Calculated properties

We ran r²SCAN on monoclinic Zn2Pt8Sb (space group C2/m) and found that its D(EF) is 0.65 per eV per atom.
We ran HSE on monoclinic CeH2Cl6 (space group C2/c) and found that its calculated band gap is 2.7 eV.
We ran r²SCAN on cubic AlIrFeNb (space group F-43m) and found that its ⟨q_Bader⟩(Nb) is 1.27 e, its ⟨q_Bader⟩(Fe) is -0.38 e, its ⟨q_Bader⟩(Ir) is -2.70 e and its ⟨q_Bader⟩(Al) is 1.81 e.
We ran r²SCAN on hexagonal Zn3Mg3La2Ge3 (space group P-62m) and found that its C11 is 147 GPa, its C12 is 34.1 GPa, its C13 is 33.5 GPa, its C33 is 148 GPa and its C44 is 64.8 GPa.
When orthorhombic AlZn2AuLa (space group Imm2) is calculated with r²SCAN, the Drude plasma frequency is 4.72 eV, the root mean square (RMS) electron velocity on the Fermi surface is 5.71 ×10⁵ m/s, the resistivity–mean free path product (ρλ) is 13.7 ×10⁻¹⁶ Ω m², the smallest intraband plasma frequency is 4.05 eV, the ħω_p (max) is 5.12 eV and the ρ × λ (best axis) is 11.5 ×10⁻¹⁶ Ω m².
We ran r2SCAN+rVV10 on orthorhombic La5P4Se (space group Immm) (remark: metallic, and in good metals electrons carry most of the heat) and found that its B/G is 1.66, its longitudinal wave velocity is 5.13 km s⁻¹, its transverse acoustic velocity is 2.96 km s⁻¹, its mean acoustic wave velocity is 3.29 km s⁻¹, its Debye temperature is 323 K and its glass limit of κ_lat is 0.67 W m-1 K-1.
When tetragonal RuCo2Mn (space group P4/mmm) is calculated with r²SCAN, the saturation magnetization is 0.20 T and the spin polarization of the density of states at the Fermi level is -78 %.
When tetragonal Zn4MgBa2Si3 (space group P-4m2) is calculated with r²SCAN, the ⟨q_Bader⟩(Ba) is 1.19 e, the ⟨q_Bader⟩(Mg) is 1.39 e, the ⟨q_Bader⟩(Zn) is -0.27 e and the ⟨q_Bader⟩(Si) is -0.89 e.
When tetragonal ZnCu2Sr5 (space group I4/mcm) is calculated with r²SCAN, the C11 is 36.7 GPa, the C12 is 16.6 GPa, the C13 is 16.5 GPa, the C33 is 34.6 GPa, the C44 is 12.3 GPa and the C66 is 13.6 GPa.
When tetragonal In3AgAs2Se2 (space group P-4m2) is calculated with HSE, the calculated smallest direct gap is 0.49 eV, the calculated Eg^SOC is 0.40 eV and the calculated minimum direct band gap with spin-orbit coupling is 0.40 eV.
We ran r²SCAN on cubic PtZnBa2O6 (space group Fm-3m) and found that its cell volume per atom is 13 Å3/atom.
We ran r2SCAN+rVV10 on tetragonal Bi4ZnMgBa2 (space group I-4m2) and found that its real part of the dielectric function at 633 nm is 9.7 and its imaginary part of the relative permittivity at 633 nm is 5.9.
When BaAgPdF6 (space group P1) is calculated with r²SCAN, the B/G is 2.96, the longitudinal wave velocity is 3.78 km s⁻¹, the transverse acoustic velocity is 1.82 km s⁻¹, the mean acoustic wave velocity is 2.05 km s⁻¹, the Debye temperature is 252 K and the glass limit of κ_lat is 0.70 W m-1 K-1.
When Mg3Rh4Si (space group R-3m) is calculated with r²SCAN, the R(450 nm) is 48 %, the R(550 nm) is 52 %, the R(633 nm) is 56 % and the R(650 nm) is 56 %.
When monoclinic WHgO4 (space group C2/c) is calculated with r²SCAN, the B/G is 2.23, the longitudinal wave velocity is 3.75 km s⁻¹, the transverse acoustic velocity is 1.99 km s⁻¹, the mean acoustic wave velocity is 2.22 km s⁻¹, the Debye temperature is 276 K and the glass limit of κ_lat is 0.75 W m-1 K-1.
When tetragonal In2Co3Nb (space group P4/mmm) is calculated with r²SCAN, the maximum sphere-projected spin moment is 1.50 Bohr magnetons.
We ran r²SCAN on monoclinic Al4Ti2Hf3 (space group C2/m) and found that its ⟨q_Bader⟩(Hf) is 0.80 e, its ⟨q_Bader⟩(Ti) is 0.75 e and its ⟨q_Bader⟩(Al) is -0.98 e.
When tetragonal MoFe3Ba4O12 (space group P4/mmm) is calculated with HSE, the calculated band gap is 1.0 eV.
When orthorhombic Ga5Pd3Y2 (space group Ibam) is calculated with r²SCAN, the number of 4d electrons per yttrium atom in filled states is 2.0, the occupied Y 4d band center relative to the Fermi level is -2.42 eV, the number of 4d electrons per palladium atom in filled states is 9.2, the occupied Pd 4d band center relative to the Fermi level is -3.74 eV, the number of 4s electrons per gallium atom in filled states is 1.1 and the occupied Ga 4s band center relative to the Fermi level is -6.80 eV.
We ran r²SCAN on Sr2CaAl (space group P4/mmm) and found that its ηQ(Al) is 0.00, its Al NQCC (absolute value) is 2.77 MHz and its highest Al NQR frequency is 0.830 MHz.
We ran r²SCAN on tetragonal ordered W0.8Mo0.2Cr (space group P4/mmm) and found that its B0 is 283 GPa.
We ran r²SCAN on MgRh3Al2 (space group P4/mmm) and found that its Im ε_inter at ħω = 0.5 eV is 18, its Im ε_inter at ħω = 0.75 eV is 25, its Im ε_inter at ħω = 1 eV is 22, its Im ε_inter at ħω = 1.25 eV is 21, its Im ε_inter at ħω = 1.5 eV is 21 and its Im ε_inter at ħω = 2 eV is 17.
We ran r²SCAN on hexagonal ZnPdLu (space group P-62m) (remark: metallic, and in good metals electrons carry most of the heat) and found that its B/G is 3.95, its longitudinal wave velocity is 3.68 km s⁻¹, its transverse acoustic velocity is 1.60 km s⁻¹, its mean acoustic wave velocity is 1.81 km s⁻¹, its Debye temperature is 203 K and its glass limit of κ_lat is 0.55 W m-1 K-1.
When Ca2Pt4ZnGe3 (space group P-4m2) is calculated with r²SCAN, the E_form is -0.8 eV/atom.